Calculated properties

Mg3HgS3Se [Cm, no. 8]
functional: DFT (PBEsol)
energy of formation: -1.07 eV per atom

LuNi4Sn [F-43m, no. 216]
functional: DFT (PBEsol)
energy of formation: -0.43 eV per atom

CsAu3S2 [P-3m1, no. 164]
functional: WC
remark: doubtful: it includes the strain energy of another functional's geometry
energy of formation: -0.42 eV per atom

Ca5MgSSe5 [Cm, no. 8]
functional: DFT (PBEsol)
energy of formation: -1.93 eV per atom

HfCuAl [P4/nmm, no. 129]
functional: SevenNet-l3i5 (machine-learned potential)
energy of formation: -0.33 eV per atom

Ti6Si2C [P-62m]
functional: DFT (PBEsol)
energy of formation: -0.72 eV per atom

Ti3Zn2Ga [P4/mmm]
functional: r2SCAN+SOC
energy of formation: -0.33 eV per atom

K2PtF4 [P4/mmm, no. 123]
functional: MS2
remark: doubtful: it includes the strain energy of another functional's geometry
energy of formation: -2.00 eV per atom

BaCa2Zn3O3S3 [R3, no. 146]
functional: hybrid DFT (HSE06)
energy of formation: -1.94 eV per atom

MnFePt2Ni8 [C2/m, no. 12]
functional: DFT (r2SCAN)
energy of formation: -0.18 eV per atom

Ag2HgGaF6 [C2/m, no. 12]
functional: r2SCAN+SOC
energy of formation: -1.84 eV per atom

WPt3 [P4/mmm, no. 123]
functional: DFT (r2SCAN)
energy of formation: -0.24 eV per atom

Ag2HgPbSTe3 [Cm]
functional: DFT (LDA)
remark: doubtful: it includes the strain energy of another functional's geometry
energy of formation: -0.04 eV per atom

Nb3IrRu2 [P4/mmm, no. 123]
functional: DFT (LDA)
energy of formation: -0.27 eV per atom

ordered Sn0.625Si0.375 [Cm, no. 8]
functional: r2SCAN+SOC
energy of formation: 0.14 eV per atom

CsK2I3 [P-3m1, no. 164]
functional: WC
energy of formation: -1.65 eV per atom